Simulation summary

gaseous AgBr, name: silver monobromide / binary-encounter-Bethe (BEB) theory on G0W0 levels//ωB97X-D3(BJ) (remark: not checked against measurements) / 10 eV total electron ionisation (EI) cross-section 0.229 Å² / 12 eV total electron ionisation (EI) cross-section 1.27 Å² / 15 eV total electron ionisation (EI) cross-section 2.91 Å² / 20 eV total electron ionisation (EI) cross-section 5.37 Å² / 30 eV total electron ionisation (EI) cross-section 8.30 Å² / 50 eV total electron ionisation (EI) cross-section 10.3 Å²
cluster of 6 Zn atoms on the bare GaN(10-10) surface, lowest total energy among the structures sampled, no cluster-surface reaction / HSE06+D3(BJ)//r²SCAN+rVV10 (remark: the same calculation in r2SCAN+rVV10 missed its lab check; a larger cell may hold a lower, longer shape) / cluster binding energy per atom vs. separated adatoms on the surface (positive = bound) 0.20 eV / binding energy per atom relative to free atoms (positive = bound) 1.30 eV / energy to split into supported clusters of 4 and 2 atoms 0.81 eV
sapphire (Al2O3), carbon-on-aluminum substitution neighboring a magnesium-on-aluminum substitution, charge -1, C1 symmetry, local vibrational mode: the 2nd highest of 2 / DFT (r2SCAN) / fraction of the mode's kinetic energy localized on the defect's C atom 0.68 / normalized kinetic energy distribution (KED) weight in the mode for a neighboring O atom 1.41 Å away from the defect's C 0.08 / normalized kinetic energy distribution (KED) weight in the mode for a neighboring O atom 1.42 Å away from the defect's C 0.08 / normalized kinetic energy distribution (KED) weight in the mode for a neighboring O atom 1.37 Å away from the defect's C 0.03 / polar angle θ of the displacement relative to c (defect C) 89 deg
O_i near the a-ZrO2/a-SiO2 interface, amorphous ZrO2 layer, 0.8 Å away from interface 1, bonded to 2 oxygen when the charge is +2 and to 3 zirconium when it is -2, Fermi level at the top of the valence band of amorphous ZrO2, with respect to O2 molecules / DFT (r2SCAN) (remark: one site in one model; its depth differs with its charge; not checked against measurements) / formation energy, charge state +1 0.46 eV
elementary step CH3CH2I* → C2H5* + I* on PF3-covered Mo(110) with 3.6 preadsorbed PF3 per nm², simulation cell of 1.12 nm² in the surface plane / harmonic transition-state theory on rev-vdW-DF2 (remark: this method missed its lab check on clean surfaces' barriers; any barrier to entering the layer is left out; further bonds break past the saddle) / log10 of the probability of reaction per impinging gas molecule at 300 °C, provided the layer does not block it 0.0
*CHCHCH → *CHCHC + *H over Rh(100) / optB88-vdW//rev-vdW-DF2 (remark: not checked against measurements) / surface reaction energy ΔE, each adsorbate in its own cell 0.36 eV
beta-Ga2O3, magnesium-on-gallium substitution neighboring a magnesium-on-gallium substitution, charge +1, spin 3/2, on the Ga site with 6 O at a mean 2.00 Å and the Ga site with 6 O at a mean 2.00 Å, about C1 symmetry, nucleus: Ga with 4 O at 1.81 to 1.91 Å, 3.63 Å from the atom with the most spin / r²SCAN on HSE06 geometries / nuclear quadrupole coupling constant (NQCC) of gallium-69 28.1 MHz / site spin magnetisation (Voronoi-cell integration) -0.006 electrons
amorphous In-Ga-O with In:Ga = 1:5, Ga atom (bonded to 4 O at 1.82 to 1.90 Å) (the 3rd highest in coupling of 3 such), no defects, quench #8 / DFT (r2SCAN) (remark: such values missed their lab check; a learned potential made the glass) / ⁷¹Ga C_Q 12.4 MHz / quadrupole asymmetry parameter η 0.36
a-InGaZnO (In:Ga:Zn = 2:1:1), In atom (bonded to 5 O; 2.27 Å from the defect) at an O vacancy (charge +2; the missing O was bonded to 3 In and 1 Ga; nearest metals In at 2.2 Å, In at 2.3 Å, Ga at 2.4 Å, In at 2.5 Å and In at 3.3 Å) / HSE06 on r²SCAN geometries (remark: such values missed their lab check, which had only other elements; a learned potential made the glass) / QCC C_Q for In-115 366 MHz
amorphous In-Ga-Zn oxide (In:Ga:Zn = 1:1:2), O atom (bonded to 1 In, 1 Ga and 2 Zn; 2.64 Å from the defect) at an O vacancy holding one H (charge -1; as H on metal; the missing O was bonded to 2 In and 2 Zn; nearest metals Zn at 1.7 Å, Zn at 2.0 Å, In at 2.1 Å, In at 2.1 Å and In at 3.1 Å) / LAK on r²SCAN geometries (remark: such values missed their lab check; a learned potential made the glass; it may ionize in a larger cell; metals trap two of the electrons, and in HSE06 such forms are almost never as stable as charge +1) / ¹⁷O C_Q -3.67 MHz
reduction [WOF4(H2O)]⁻ + H⁺ + e⁻ = [WF4(OH)(H2O)]⁻ in aqueous solution / ωB97M-V/SMD//B3LYP-D4 with 12 explicit outer waters (remark: the method's mean absolute error on like measurements is 0.19 V) / E° vs SHE -0.66 V
TaSi2 in P6222, no. 180, iridium diffusion by exchange with a vacancy, Ta-site substitutional–vacancy pair, vacancy also on the Ta site / optB86b-vdW on r²SCAN geometries (remark: the same calculation in r2SCAN missed its lab check; an upper bound; a lower path may be missing) / Q at fixed vacancy concentration 5.30 eV
V2N in P-31m, Cd on N's site, the lowest of the inequivalent sites, rich limits set by the pure elements or spontaneous vacancies, ignoring other compounds / optB86b-vdW on r²SCAN geometries (remark: not checked against measurements) / solution energy of Cd under V-rich conditions, relative to bulk Cd 6.18 eV / solution energy of Cd under N-rich conditions, relative to bulk Cd 9.46 eV
fluorinated bixbyite In2O3(111) with 3.4 F/nm², reaction In(OH)* + 2 F* → In vacancy + InF2(OH)(g) at a top In atom (originally bonded to 3 O and 3 F), lateral cell area of 1.78 nm² / r²SCAN+rVV10 (remark: not checked against measurements) / etch product desorption energy 6.75 eV
abstraction SiH3N(CH3)2(g) + CF3(g) → SiH3N(CH2)(CH3)(g) + CHF3(g) / transition-state theory with Eckart tunneling on ωB97M-V//ωB97X-D3(BJ) / log10 of the fraction of collisions leading to reaction at 100 °C (high-pressure limit) -6.2 / log10 of the fraction of collisions leading to reaction at 200 °C (high-pressure limit) -6.0 / log10 of the fraction of collisions leading to reaction at 300 °C (high-pressure limit) -5.7 / log10 of the fraction of collisions leading to reaction at 400 °C (high-pressure limit) -5.6
the aqueous cleavage of the Si-B bond of SiF3-BH3⁻ (a cluster model of boron-doped silicon) by HF, 3 further explicit waters, etchant at 1 mol/L, associative path / LC-ωPBE-D3(BJ)/SMD//B3LYP-D4 (remark: this method missed its lab check; in ωB97M-V/SMD it lies below a neighboring minimum, so is no barrier from that side) / first transition-state free energy with respect to infinitely separated reactants (silicon–fluorine bond formation and hydrogen transfer, 25 °C) 79.0 kJ mol⁻¹
amorphous HfO2 with a surface fluorine density of 6.7 nm⁻², Si atom (bonded to 2 N and 2 C) of intact adsorbed SiMe2(NMe2)2, adsorbed at an areal density of 0.84/nm² / r²SCAN+rVV10 (remark: one small patch, and a learned potential made the glass; the surface is metastable, as it has a lower form) / Si–N bond length 1.81 angstrom / min. Si-C bond distance 1.86 angstrom / maximum Si–C bond length 1.87 angstrom / height z (z = 0 at the top heavy atom of the adsorbate-free surface) 0.1 angstrom
Rh(CH2CHCH) adsorbed on Al/Rh-terminated RhAl(110) precovered with 11.9 Al per nm², 1.01 nm² cell / rev-vdW-DF2 (remark: this method missed its lab check on clean surfaces) / formation energy relative to Rh(s), CH4(g) and H2(g) 1.07 eV
sinoite (Si2N2O), aluminum-on-silicon substitution neighboring an aluminum-on-silicon substitution, charge-state-specific ground-state geometry / hybrid DFT (HSE06) (remark: the supercell may bias an open shell's anisotropy; a charge isn't stable at this strain; not checked against measurements) / (+1/0) charge transition level above the VBM at +1.5% hydrostatic volume change -0.025 eV / defect level E(+1/0) − E_v, (001) biaxial strain of +2% -0.045 eV / defect level E(+1/0) − E_v, uniaxially stressed along [100] to +1% strain -0.030 eV
diffusion of the pair of substitutional C and a vacancy on Si sites along the Σ11 (113)[1-10] symmetric tilt grain boundary in fluorite NiSi2 / DFT (r2SCAN) (remark: not checked against measurements; the defect's lowest form includes an antisite, and might come apart) / ΔE_m ([1-10]) 2.07 eV / ΔE_m ([33-2]) 3.53 eV / lowest activation energy for migration along the boundary minus that in the bulk 0.65 eV / migration barrier in the easiest direction minus the bulk's, plus the segregation energy -0.97 eV
Al7BN8 in Cm, no. 8, rhenium-on-boron substitution, ordered alloy, under the most favorable growth conditions for the defect, Δμ_Re = 0 eV and Δμ_B = -1.72 eV relative to the elemental phases / r²SCAN with HSE06 band edges (remark: the host itself is unstable; the chemical potentials are unsure; not checked against measurements) / ΔH_f (E_F = E_VBM + E_g/2) 1.82 eV
amorphous In-Zn-O with In:Zn = 5:1, O atom (bonded to 3 In at 2.06 to 2.13 Å), no defects, quench #7 / HSE06 on r²SCAN geometries (remark: such values missed their lab check; a learned potential made the glass) / ¹⁷O C_Q 5.22 MHz
aqueous conversion of [Ce(C2O4)(H2O)7]⁺ (capped square antiprismatic, doublet, ligand bound by 2 carboxyl O) to [Ce(C2O4)(H2O)5]⁺ (capped trigonal prismatic, doublet, ligand bound by 2 carboxyl O), balanced by liquid water; ligand, in any protonation state: oxalate / PBE0-D3(BJ)/SMD//B3LYP-D4 with no outer waters (remark: not checked against measurements) / standard Gibbs energy difference (products − reactants) at 25 °C -6.9 kJ mol⁻¹
gaseous Ir(O2CH), name: (formato)iridium / binary-encounter-Bethe (BEB) theory on G0W0 levels//ωB97X-D3(BJ) (remark: not checked against measurements; a ground state's spin is unsure) / 70 eV total electron ionisation (EI) cross-section 13.0 Å² / 100 eV total electron ionisation (EI) cross-section 12.8 Å² / 200 eV total electron ionisation (EI) cross-section 10.5 Å² / 500 eV total electron ionisation (EI) cross-section 6.38 Å² / 1000 eV total electron ionisation (EI) cross-section 3.92 Å²
amorphous SiOCN with 11% H (modelled as Si40O40N18C10H14), reaction Si-C + H2S → Si-SH + H-C of one molecule with one Si-C bond, at one 1.98 Å bond picked for a low transition state and for a low product, with the attacked Si bonded to 2 O, 1 N and 1 C, and the leaving C to 2 H and 2 Si at angles of 97°, 109° and 140° to the bond / r²SCAN+rVV10 (remark: this method missed its lab check on reaction energies; the glass is a bond-switching model; includes a lasting rearrangement of the glass) / overall reaction energy from the free gas molecule and guest-free glass to the product (negative if downhill) -2.49 eV
amorphous In-Ga-Zn oxide (In:Ga:Zn = 1:3:6), O atom (bonded to 1 Ga and 2 Zn; 2.94 Å from the defect) at interstitial H (charge +1; as a hydroxyl; nearest metals Zn at 2.5 Å, Zn at 2.5 Å, Zn at 2.6 Å, Ga at 3.1 Å and In at 3.6 Å) / DFT (r2SCAN) (remark: such values missed their lab check; a learned potential made the glass; includes a lasting rearrangement of the glass) / ¹⁷O C_Q 4.53 MHz / quadrupole asymmetry parameter η 0.76
amorphous SiO2 with 4.1 OH per nm², loss peak (mostly the bend of OH bonded to Si) in the infrared difference spectrum (after less before, reacting groups only, field normal to the surface, 20 cm-1 line width) of the step O-SiHCl2* + H2O → O-SiHCl(OH)* + HCl (earlier: SiHCl3 binds at O-H and loses Cl as HCl), 1.5 nm² cell / r²SCAN+rVV10 (remark: not checked against measurements; one small patch, and a learned potential made the glass; the product may have lower forms) / per-cell reduction in infrared intensity I_IR, from peak height as a single-line equivalent 96 km/mol
the reaction HfNCl* → HfCl* + N* on Hf/N-terminated HfN(100) / rev-vdW-DF2 / d_TS(Hf-N), breaking bond 3.74 angstrom / abs(ν_imag) at the TS, rigid slab 44 1/cm / net Bader charge on the adsorbate in the activated complex -1.16 e / zero-point vibrational energy correction to the forward reaction barrier -0.02 eV
reaction [Pb(C2O4)(H2O)3](aq) ⇌ [Pb(C2O4)(OH)(H2O)2]⁻(aq) + H⁺(aq), ligand, in any protonation state: oxalate / r²SCAN-D4/SMD//B3LYP-D4 with 12 explicit outer waters (remark: the same calculation in ωB97M-V/SMD missed its lab check; the method's mean absolute error on like measurements is 2.6 log units) / dissociation constant (pKa, 25 °C) 5.9
gaseous CF3CH2CH3, name: 1,1,1-trifluoropropane / binary-encounter-Bethe (BEB) theory on G0W0 levels//ωB97X-D3(BJ) (remark: not checked against measurements) / 15 eV total electron ionisation (EI) cross-section 0.222 Å² / 20 eV total electron ionisation (EI) cross-section 1.81 Å² / 30 eV total electron ionisation (EI) cross-section 5.12 Å² / 50 eV total electron ionisation (EI) cross-section 8.57 Å² / 70 eV total electron ionisation (EI) cross-section 9.85 Å² / 100 eV total electron ionisation (EI) cross-section 10.3 Å²
Ti at the Σ9 (114)[1-10] symmetric tilt grain boundary in bcc W, substituting for W, 2.35 solute atoms per nm² / PBEsol + Landauer transport (remark: the same calculation in r2SCAN missed its lab check on pure metals' clean boundaries; may not be converged) / solute-induced increase in specific grain boundary resistance -0.040 fΩ m² / ASR (area-specific resistance) 1.19 fΩ m² / mean probability of electron backscattering at the interface 53.0 % / area-normalized Landauer conductance 0.4469 ×10¹⁵ S/m²
gas-phase insertion reaction of SiF2 with Si(CH3)4 giving CH3Si(CH3)2SiF2CH3 / PW6B95-D3(BJ)//ωB97X-D3(BJ) (remark: the same calculation in ωB97M-V missed its lab check on activation energies) / activation enthalpy at 298 K relative to the separated reactants on the singlet surface 123.3 kJ mol⁻¹